Calculated properties

C14H10CdO6 [P2/c] by r2SCAN+rVV10 => E_f -0.42 eV/atom
monoclinic Ag2NiO2 [C2/m] by r2SCAN => E_f -0.61 eV/atom
RbLiPbF6 [P-31c] by r2SCAN => E_f -2.61 eV/atom
KThO(AsO4) [C2/c] by r2SCAN => E_f -2.58 eV/atom